Computed values

| crystal | symmetry | method | result |
|---|---|---|---|
| Au5Sn7 intermetallic | C2/m | r2SCAN meta-GGA | Au 5d PDOS at EF (states/eV/Au atom) 0.081; Sn 5s PDOS at EF (states/eV/Sn atom) 0.074; Sn 5p PDOS at EF (states/eV/Sn atom) 0.44 |
| HfCuAl2 intermetallic | Cmcm | r2SCAN meta-GGA | Hf 5d PDOS at EF (states/eV/Hf atom) 1.44; Cu 3d PDOS at EF (states/eV/Cu atom) 0.18; Al 3p PDOS at EF (states/eV/Al atom) 0.31 |
| ThCd3 intermetallic | P63/mmc | r2SCAN meta-GGA | Th 6d PDOS at EF (states/eV/Th atom) 0.87; Th 5f PDOS at EF (states/eV/Th atom) 0.31; Cd 4d PDOS at EF (states/eV/Cd atom) 0.009 |
| Hf5Ru6Ga | Immm | r2SCAN meta-GGA | Hf 5d PDOS at EF (states/eV/Hf atom) 0.13; Ru 4d PDOS at EF (states/eV/Ru atom) 0.15; Ga 4s PDOS at EF (states/eV/Ga atom) 0.031; Ga 4p PDOS at EF (states/eV/Ga atom) 0.20 |
| CaIn3Sn2 intermetallic | Cmmm | r2SCAN meta-GGA | Ca 3d PDOS at EF (states/eV/Ca atom) 0.41; In 5s PDOS at EF (states/eV/In atom) 0.12; In 5p PDOS at EF (states/eV/In atom) 0.38; Sn 5s PDOS at EF (states/eV/Sn atom) 0.11; Sn 5p PDOS at EF (states/eV/Sn atom) 0.48 |
| Mg3Ir4Ga4 intermetallic | Immm | r2SCAN meta-GGA | Ir 5d PDOS at EF (states/eV/Ir atom) 0.33; Ga 4s PDOS at EF (states/eV/Ga atom) 0.061; Ga 4p PDOS at EF (states/eV/Ga atom) 0.33 |
| Pd8Ag2Al intermetallic | C2/m | r2SCAN meta-GGA | Pd 4d PDOS at EF (states/eV/Pd atom) 0.91; Ag 4d PDOS at EF (states/eV/Ag atom) 0.082; Al 3p PDOS at EF (states/eV/Al atom) 0.17 |
| In14SnSb | Amm2 | r2SCAN meta-GGA | In 5s PDOS at EF (states/eV/In atom) 0.11; In 5p PDOS at EF (states/eV/In atom) 0.31; Sn 5s PDOS at EF (states/eV/Sn atom) 0.055; Sn 5p PDOS at EF (states/eV/Sn atom) 0.45; Sb 5s PDOS at EF (states/eV/Sb atom) 0.040; Sb 5p PDOS at EF (states/eV/Sb atom) 0.42 |
| ReAl6 intermetallic | Cmcm | r2SCAN meta-GGA | Re 5d PDOS at EF (states/eV/Re atom) 0.34; Al 3p PDOS at EF (states/eV/Al atom) 0.13 |
| V2Ni9Sn intermetallic | P4/mmm | r2SCAN meta-GGA | V 3d PDOS at EF (states/eV/V atom) 1.71; Ni 3d PDOS at EF (states/eV/Ni atom) 0.45; Sn 5s PDOS at EF (states/eV/Sn atom) 0.013; Sn 5p PDOS at EF (states/eV/Sn atom) 0.40 |
| CsSrMn2Cl8 (cesium strontium manganese chloride) | P-3 | r2SCAN+U+rVV10 | Sr 4d PDOS at EF (states/eV/Sr atom) 0.057; Mn 3d PDOS at EF (states/eV/Mn atom) 1.30; Cl 3p PDOS at EF (states/eV/Cl atom) 0.65 |
| Ti2RuGa2 intermetallic | P4/mbm | r2SCAN meta-GGA | Ti 3d PDOS at EF (states/eV/Ti atom) 0.28; Ru 4d PDOS at EF (states/eV/Ru atom) 0.22; Ga 4s PDOS at EF (states/eV/Ga atom) 0.004; Ga 4p PDOS at EF (states/eV/Ga atom) 0.039 |